First-principles data

MACE-MPA-0 (machine-learned potential) predicts that Cd2MgSbClI2 (Pm, #6) (remark: without LO-TO splitting) has a highest optical phonon frequency at Γ of 239 cm-1. HISS predicts that In2C (P63/mmc, #194) has a wavenumber of the lowest-lying optical phonon at the Brillouin zone centre (negative if imaginary) of 43.27 cm-1. SevenNet-0 (machine-learned potential) gives AgCdCl3 (P-31m, #162) a mean atomic volume of 27.0 Å^3/atom. r2SCAN predicts that spinel dimagnesium silicate (uniaxial strain ε = -1.5% along [111]) has a strain energy per atom of 2.403 meV/atom and a uniaxial stress (tension positive) of -5.167 GPa.